Co4GeSi (space group C2/m, No. 12) (using the Pt4GeSi cell parameters) was studied in DFT (PBEsol), where its electronic density of states near the Fermi level (within about 0.2 eV) equals 1.813 states/eV per atom, its spin polarisation near the Fermi level equals -70.75 % and its highest spin moment of any atom equals 1.016 μ_B.

Ti2TaNbRu4 (space group P4/mmm) (+2% biaxial strain in the (001) plane) was studied in DFT (PBEsol), where its electronic density of states near the Fermi level (within about 0.2 eV) equals 0.861 states/eV per atom, its E(ε) − E(0) equals 11.53 meV atom⁻¹ and its avg. in-plane stress (+ = tension) equals 6.440 GPa.